First-principles data

Task: estimate the r2SCAN+rVV10 result for monoclinic C3H9Cl2CuNO2 (P21/c).
Answer: band gap pressure coefficient -96.5 meV/GPa, computed slope of Eg versus the natural logarithm of volume 1.39 eV, computed direct-gap volume deformation potential aV 1.39 eV, d(log moment)/d(log volume) 0.03 and modulus of hydrostatic compression 14.4 GPa

Task: estimate the DFT (r2SCAN) result for hexagonal AlMnNd3S7 (P63) (remark: 4f levels left out; 4f moments left out).
Answer: band gap pressure coefficient -1.2 meV/GPa, computed slope of Eg versus the natural logarithm of volume 0.08 eV, computed direct-gap volume deformation potential aV 0.42 eV, d(log moment)/d(log volume) 0.17 and modulus of hydrostatic compression 61.1 GPa

Task: estimate the r2SCAN+rVV10 result for monoclinic C2N3S3 (P21/c).
Answer: band gap pressure coefficient -185 meV/GPa, computed slope of Eg versus the natural logarithm of volume 2.54 eV, computed direct-gap volume deformation potential aV 2.66 eV, d(log moment)/d(log volume) 2.03 and modulus of hydrostatic compression 13.7 GPa

Q: What does DFT (r2SCAN) give for Zr2N2Te (Immm)?
A: The band gap pressure coefficient is 30.9 meV/GPa, the computed slope of Eg versus the natural logarithm of volume is -3.57 eV, the computed direct-gap volume deformation potential aV is -3.32 eV and the modulus of hydrostatic compression is 116 GPa.

Task: estimate the r2SCAN+U result for orthorhombic AlCo2O4 (Imma).
Answer: band gap pressure coefficient 1.9 meV/GPa, computed slope of Eg versus the natural logarithm of volume -0.40 eV, computed direct-gap volume deformation potential aV -0.47 eV, d(log moment)/d(log volume) 1.20 and modulus of hydrostatic compression 212 GPa

Q: What does r2SCAN+rVV10 give for triclinic C6H16Cl2P2Sn (P-1)?
A: The band gap pressure coefficient is 12.9 meV/GPa, the computed slope of Eg versus the natural logarithm of volume is -0.16 eV, the computed direct-gap volume deformation potential aV is -0.31 eV and the modulus of hydrostatic compression is 12.3 GPa.

Q: What does r2SCAN+rVV10 give for Ca4Mg[B4O6(OH)6](CO3)2 (C2/m)?
A: The band gap pressure coefficient is 165 meV/GPa, the computed slope of Eg versus the natural logarithm of volume is -10.7 eV, the computed direct-gap volume deformation potential aV is -9.77 eV and the modulus of hydrostatic compression is 65.0 GPa.

Q: What does r2SCAN+U give for triclinic Cr7O24P6 (P-1)?
A: The band gap pressure coefficient is -2.8 meV/GPa, the computed slope of Eg versus the natural logarithm of volume is 0.39 eV, the computed direct-gap volume deformation potential aV is 0.33 eV, the d(log moment)/d(log volume) is 0.14 and the modulus of hydrostatic compression is 140 GPa.